DFT results

According to r²SCAN+D3(BJ), As substituting for S (site 1 of 5) in Hf3S5Se in P3m1 (1 in 20) has a unit-cell edge length a of 3.631 Å, a unit cell dimension c of 17.89 Å, a mean dopant–neighbour distance over the 3 closest atoms of 2.637 Å and a lattice volume change on a per-atom basis of 0.205 %.
At the DFT-PBEsol level, a (10-11)-oriented Ni3Sn-type Mg3Cd surface (3.7 Å slab) (remark: doubtful) shows an average DOS within approximately ±0.2 eV of the Fermi level of 0.761 states/eV per atom.
According to HSE06@PBE, a two-dimensional crystal of Sn2SeTe in P2_1/m, #11 (1L) has an E_vac − E_CBM of 3.2 eV.
At the DFT-PBE level, neutral Mn_Ti in ilmenite-type manganese(II) titanate (40-atom supercell, referenced to the pure elements) shows a formation energy E_f of 4.1 eV.
At the DFT-PBE level, the (001) surface of CsI in Fm-3m (7.8 Å film) shows a surface energy per unit area of 0.1 J/m2.
At the DFT-PBEsol level, CdHgZn6S8 in P3m1, #156 shows a unit-cell edge length a of 3.857 Å and a unit cell dimension c of 25.59 Å.
At the DFT-PBE level, MgZnO2 in P4/mmm, #123 shows a volume per atom of 10 A^3/atom.
At the DFT (LDA) level, Ti2TaNi2PdGe3 in Amm2, #38 shows an average DOS within approximately ±0.4 eV of the Fermi level of 0.641 states/eV per atom.
At the DFT-PBE level, La4Se3S in Pm-3m, #221 shows a unit-cell edge length a of 6.055 Å.
According to DFT-PBE, neutral Ga_i in GaP (gallium(III) phosphide) in R-3m, #166 (cell size N_atoms = 28) has a computed largest gap near EF of 0.454 eV and a computed E_LUMO − E_HOMO of 0.000 eV. Measurements on undoped GaP (cubic (Td)) find a band gap of 2.35 eV (single crystal, indirect).
At the DFT-HSE06 level, a (010)-oriented LiCoF4 surface in P2_1/c, #14 (4.8 Å slab) (remark: not the ground state) shows a total magnetic moment per atom of 0.7 μB/atom.
At the DFT-PBEsol level, the (11-20) surface of Hg3SeTe2 in P3m1 (4.5 Å film) shows an IP of 5.1 eV.
At the DFT-PBE level, CaMgWMoO8 in I-4 shows a D_calc of 5.273 g/cm3, a mean NN distance of 1.898 Å, a unit-cell edge length a of 5.152 Å, a unit cell dimension c of 11.21 Å, an average distance d_avg from Ca to the 8 nearest atoms of 2.427 Å and an average distance d_avg from Mg to the 8 nearest atoms of 2.353 Å.
According to PBE+D3(BJ), Cl_Se (next to 3 In) in In3GaSe2S2 in R3m, #160 (substituted fraction x = 1/8) (remark: doubtful: the moment doesn't fit the electron count, so bands are partly filled on this k-mesh) has a total magnetic moment per cell of 0.708 Bohr magnetons and a largest local magnetic moment (spin contribution) of 0.073 Bohr magnetons.
At the DFT-PBEsol level, a (001)-oriented NaCl-type cadmium selenide surface (11.5 Å slab) shows an E_vac − EF of 5.2 eV.
At the DFT-HSE06 level, Si3Ge in P-4m2, #115 shows a computed band gap Eg of 0.9 eV.
At the PET-OMAD-S (machine-learned potential) level, V2WTa3C6 in P-6, #174 (remark: doubtful: the cell and its end members may not have kept one structure) shows an E_mix (ref. VTaC2 and WTaC2, both P-6) of -7.574 meV atom⁻¹.
At the DFT-PBEsol level, a (010)-oriented AlBN2 surface in Cm, #8 (6.8 Å slab) (remark: doubtful: it includes the strain energy of another functional's geometry) shows a surface energy per unit area of 1.8 J/m2.
At the DFT-PBEsol level, Mg2GeSiN4 in Pc shows an average distance d_avg from Ge to the 4 nearest atoms of 1.864 Å.
At the PET-MAD-S 1.6 (machine-learned potential) level, Ga2BAl3N6 in P31m, #157 shows an E_form of -1.2 eV/atom.
According to DFT-PBE, a (110)-oriented FePt2Hg surface in P4/mmm, #123 (8.1 Å slab) has a mean NN distance of 2.665 Å, a geometric slab thickness excluding atomic radii of 7.174 Å and a shortest interatomic distance of 2.535 Å.
According to DFT-r2SCAN, Sc2GaAlN4 in Cm, #8 has an electron effective mass of 0.43 m₀.
At the DFT-PBEsol level, a two-dimensional crystal of TiPtSe2STe shows a computed band gap Eg of 0.0 eV.
According to DFT-r2SCAN, Ga2AlBN2P2 in Pm has a bulk modulus B of 141 GPa.
According to DFT-PBEsol, Nb_V in Ta2V3Mn in R-3m, #166 (substituted fraction x = 1/12) has an average DOS within approximately ±0.4 eV of the Fermi level of 0.634 states/eV per atom.
At the DFT-PBEsol level, a (0001)-oriented Mo3TlTe3 surface in P6_3/m, #176 (6.8 Å slab) shows a surface energy per unit area of 0.9 J/m2.
According to DFT-PBE, orthorhombic platinum silicide in Pnma, #62 has an average DOS within approximately ±0.2 eV of the Fermi level of 0.245 states/eV per atom.
According to PBE+D3, a (10-10)-oriented hexagonal diamond tin surface in P6_3/mmc, #194 (d_slab = 8.0 Å, hydrogen termination) has an IP of 4.5 eV.
According to rigid-ion Morse (force field), the (100) facet of titania(B) in C2/m, #12 (17.6 Å slab) has a surface energy per unit area of 1.3 J/m2. Experiment gives TiO2 (rutile, P42/mnm) a mean surface energy of 2.2 J/m² (calorimetry).
According to DFT (LDA), N_O (site 3 of 3) in GeSi2O6 in C2, #5 (16.7% N-doped) has a total magnetic moment per cell of 1 Bohr magnetons and a largest local magnetic moment (spin contribution) of 0.548 Bohr magnetons.
According to DFT-PBEsol, neutral Li_i in HfZrO4 (HZO) in P-4m2, #115 (cell size N_atoms = 24) has a maximum host-atom displacement of 0.252 Å.
At the DFT-PBEsol level, O_H in LaH2F in P6/mmm, #191 (6.25% O-doped) shows a unit-cell edge length a of 4.155 Å, a unit cell dimension c of 4.613 Å, a mean dopant–neighbour distance over the 6 closest atoms of 2.389 Å and a lattice volume change on a per-atom basis of 0.886 %.